Calculated properties

PBE+rVV10L run on Fe2IrNi5 (space group I4/mmm), at 8 GPa finished: computed bandgap = 0.00 eV
SevenNet-0 (machine-learned potential) run on Fe2PtCo (space group Cmmm, orthorhombic) finished: volume = 12.5 A^3/atom